{"compound": "the reaction CH2N* → HCN* + H* on Sc/Si-terminated ScSi(010) (axes c < a < b)", "method": "RPBE//rev-vdW-DF2", "remark": "not checked against measurements", "reaction energy (each species adsorbed separately) [eV]": 0.17}
{"compound": "the reaction Al(C2H5)2(acac)* → Al(C2H5)2* + acac* on Al-terminated NiAl(100)", "system": "acac: acetylacetonate", "method": "rev-vdW-DF2", "remark": "this method puts whole depositions too far uphill", "reaction energy (each species adsorbed separately) [eV]": 0.14}
{"compound": "surface step AlH(CH3)2* → AlH(CH3)* + CH3* on aluminum/copper-terminated η2-CuAl(001), cell axes b < c < a", "method": "optB88-vdW//rev-vdW-DF2", "remark": "this method puts whole depositions too far uphill", "reaction energy (each species adsorbed separately) [eV]": -0.39}
{"compound": "(111) surface of germanium with one F atop every top-layer Ge atom", "system": "etch step (*Ge)2GeF2 + F(g) → (*Ge)GeF3 + *Ge• (F• breaking the Ge-Ge back bond; once the site has reacted with 1 F2), cell area 1.25 nm²", "method": "HSE06-D3(BJ)//r2SCAN+rVV10", "remark": "not checked against measurements; an adsorbed atom starts beneath the surface; its electronic state is in doubt", "reaction energy (from the separated reactants to the product) [eV]": -3.04}
{"compound": "CHCC(O)CHCHCC(ads) → CCCHCHCO(ads) + CHC(ads) on Rh(100)", "method": "RPBE//rev-vdW-DF2", "remark": "not checked against measurements", "reaction energy (each species adsorbed separately) [eV]": -0.41}
{"compound": "splitting of surface-bound SiHCl3 into surface-bound SiHCl2 and one chlorine adatom on the nickel/silicon-terminated (010) face of NiSi (b the shortest axis, c the longest)", "method": "RPBE//rev-vdW-DF2", "remark": "not checked against measurements", "reaction energy (each species adsorbed separately) [eV]": -0.50}
{"compound": "reaction O2* → 2 O* on Si-terminated ZrSi2(021) (axes c < a < b)", "method": "r2SCAN+rVV10//rev-vdW-DF2", "remark": "not checked against measurements", "reaction energy (each species adsorbed separately) [eV]": -5.08}
{"compound": "reaction Cu(acac)2* → Cu(acac)* + acac* on Al/Cu-terminated θ-CuAl2(101)", "system": "acac: acetylacetonate", "method": "r2SCAN+rVV10//rev-vdW-DF2", "remark": "this method puts whole depositions too far uphill", "reaction energy (each species adsorbed separately) [eV]": -0.52}
{"compound": "hydroxyl-covered α-phase Al2O3(1-102), terminal OH 4.1 nm⁻², bridging OH 4.1 nm⁻²", "system": "etch step *Al + *OH + HCl(g) + H2O(g) → *Al-Cl + H2O(g) + H2O(g) (HCl turning OH into H2O, with H2O as the proton's relay), in-plane cell area of 1.22 nm²", "method": "RPBE//r2SCAN+rVV10", "remark": "not checked against measurements; the path is probably at a poor site", "reaction energy (from the separated reactants to the separated products) [eV]": 0.07, "reaction energy (from the separated reactants to the adsorbed products, before desorption) [eV]": -0.94}
{"compound": "Si2H6* + Br* → SiH3SiH2* + HBr* at the Si-terminated (10-12) facet of NbSi2 with 6.5 Br per nm² already preadsorbed", "system": "A = 1.53 nm²", "method": "rev-vdW-DF2", "remark": "not checked against measurements; the surface itself rearranges; an adsorbed state may be short-lived; the layer rearranges into a higher form than its reference, and a lower one may exist", "reaction energy (each species adsorbed separately) [eV]": 0.21}
{"compound": "a-Hf2Si2O5N2", "system": "reaction Si-O + H2 → Si-H + H-O of one molecule with one Si-O bond, for one representative 1.63 Å Si–O bond, attacked Si coordinated by 1 O and 3 N, leaving O by 2 Si, Si–O–Si angle 132°", "method": "r2SCAN on r2SCAN+rVV10 geometries", "remark": "the same calculation in r2SCAN+rVV10 missed its lab check on reaction energies; a learned potential made the glass; the search is unsure in glasses with a metal; the attacked bond doesn't fully break", "reaction energy (from the free gas and the empty glass, negative if favourable) [eV]": 1.88}
{"compound": "reaction Hf(NH3)(Cp)* → Hf(NH2)(Cp)* + H* on Hf/N-terminated HfN(100)", "method": "r2SCAN+rVV10//rev-vdW-DF2", "remark": "this method puts whole depositions too far uphill", "reaction energy (each species adsorbed separately) [eV]": -2.27}
{"compound": "surface reaction CHNH* → CNH* + H* on aluminum-terminated D023-ZrAl3(110)", "method": "optB88-vdW//rev-vdW-DF2", "remark": "not checked against measurements", "reaction energy (each species adsorbed separately) [eV]": 0.74}
{"compound": "adsorbate-free Pt(111)", "system": "reaction SiH3* → SiH2* + H* (further dissociation; following SiH4 → SiH3* + H*; the grafted Si is bonded to one Pt of the surface), surface supercell of 1.07 nm²", "method": "RPBE//r2SCAN+rVV10", "remark": "not checked against measurements; its electronic state is in doubt", "reaction energy [eV]": -0.77}
{"compound": "bond scission of adsorbed HCOOH that gives CHOH* and O* on iridium (100)", "method": "optB88-vdW//rev-vdW-DF2", "remark": "not checked against measurements", "reaction energy (each species adsorbed separately) [eV]": -0.13}
{"compound": "dissociation of adsorbed SiCl3CH3 into adsorbed SiCl2CH3 and Cl on the Co/Si-terminated CoSi2(110) surface", "method": "optB88-vdW//rev-vdW-DF2", "remark": "not checked against measurements", "reaction energy (each species adsorbed separately) [eV]": -0.66}